## gaseous PH2(SMe), name: (methanethiolato)phosphine
CCSD(T)//ωB97X-D3(BJ) results
remark: not checked against measurements; the ion is at best metastable
adiabatic electron affinity: -0.19 eV
anion vertical detachment energy: 1.07 eV